DFT results

Within r2SCAN, Fe substituting for Mn in MnRu2Sb (Fm-3m) (1 in 8) is found to have an a-axis length of 6.203 angstrom, an avg. dopant–NN distance (8 neighbors) of 2.658 angstrom and a change in cell volume per atom of -0.110 %.
Within HSE06, Hf substituting for Sn (Hf_Sn) in tetragonal SnZnCu2S4 (No. 121) (with 20% hafnium) is found to have an a-axis length of 5.446 angstrom, a lattice parameter c of 10.90 angstrom, an avg. dopant–NN distance (4 neighbors) of 2.409 angstrom and a change in cell volume per atom of 0.096 %.
Within PBEsol, In2Te3 (Cm) is found to have an a-axis length of 7.532 angstrom, a lattice constant b of 13.08 angstrom and a lattice parameter c of 4.360 angstrom.
Within r2SCAN, Cr substituting for Fe (site 1 of 4) in Fe4Co4PtNi (P4mm) (1 in 16) is found to have an a-axis length of 2.847 angstrom, a lattice parameter c of 14.53 angstrom, an avg. dopant–NN distance (8 neighbors) of 2.487 angstrom and a change in cell volume per atom of 0.354 %.
Within PBEsol, Pb substituting for Ga (Pb_Ga) in tetragonal GaIr2Fe4Ge (No. 115) (1-in-4 replacement) is found to have an a-axis length of 4.149 angstrom, a lattice parameter c of 5.954 angstrom, an avg. dopant–NN distance (8 neighbors) of 2.653 angstrom and a change in cell volume per atom of 2.521 %.
triclinic Mo3ZrS7Cl (No. 1) (intermediate pair) was studied in r2SCAN+D3(BJ), where its a-axis length equals 6.508 angstrom, its lattice constant b equals 6.525 angstrom, its lattice parameter c equals 12.75 angstrom and its minimum Cl–Cl separation equals 4.579 angstrom.
Ga substituting for Zn in ZnTe (F-43m) (3.7% Ga) was studied in r2SCAN, where its a-axis length equals 6.130 angstrom, its avg. dopant–NN distance (4 neighbors) equals 2.749 angstrom and its change in cell volume per atom equals 0.826 %.
orthorhombic Al2Pt3La (No. 63) was studied in r2SCAN, where its a-axis length equals 10.24 angstrom, its lattice constant b equals 8.172 angstrom and its lattice parameter c equals 5.415 angstrom.